Formula  Case  Theory  Remark  2D density of Hf(film)···Ti(electrode) close contacts [per nm²]  Closest Hf(film)···Ti(electrode) contact [angstrom]  ⟨d⟩ of Hf(film)–Ti(electrode) contacts [angstrom]
ferroelectric Pca2_1 Hf0.5Zr0.5O2(001) film sandwiched between Ti-terminated TiN(111) electrodes under short-circuit conditions  8 cation planes thick, ordered alloy, at +2% biaxial strain, rock-salt TiN strained to fit the film, abrupt single-domain model, polarization counted from cubic fluorite, at the interface that the polarization points away from  r2SCAN+rVV10  not checked against measurements  13.3  2.96  3.48